low-density non-crystalline InGaZnO4 (mass density 4.75 g/cm³), In atom (neighbours O at 2.04, 2.09, 2.13, 2.19 and 2.22 Å; nearest metal Ga at 2.95 Å; 4.76 Å from the defect) at an O vacancy (charge +1; the missing O was bonded to 3 In; nearest metals In at 2.2 Å, In at 2.3 Å, In at 3.0 Å, Zn at 3.2 Å and In at 3.7 Å) by LAK on r2SCAN geometries (remark: not checked against measurements; a learned potential made the glass; the isotropic part lacks core polarization; this form is never the stable one in HSE06) => isotropic hyperfine constant A_iso of ¹¹⁵In 176 MHz, principal value of A(¹¹⁵In) with the smallest magnitude 173 MHz, ¹¹⁵In A-tensor principal value (middle by absolute value) 173 MHz, largest-magnitude eigenvalue of the In-115 hyperfine matrix 181 MHz